| compound | case | functional | remark | Co-Cl bond length within the adsorbate [Å] |
|---|---|---|---|---|
| Co(tmeda)(CH3)Cl adsorbed on Al/Co-terminated CoAl(110) | tmeda: tetramethylethylenediamine | rev-vdW-DF2 | some starts fell apart, so it may be short-lived | 2.38 |